Computed values

Formula	Case	Method	Remark	C_Q (e²qQ/h) of ⁶⁷Zn [MHz]
amorphous InGaZnO4 of low density (5.53 g/cm³)	Zn atom (bonded to 5 O; 3.64 Å from the defect) at interstitial H (charge -1; as a hydroxyl; nearest metals Ga at 2.4 Å, Zn at 2.5 Å, In at 3.1 Å, Ga at 3.4 Å and Zn at 3.6 Å)	LAK on r2SCAN geometries	such values missed their lab check; a learned potential made the glass; metals trap two of the electrons, and in HSE06 such forms are almost never as stable as charge +1; includes a lasting rearrangement of the glass	25.9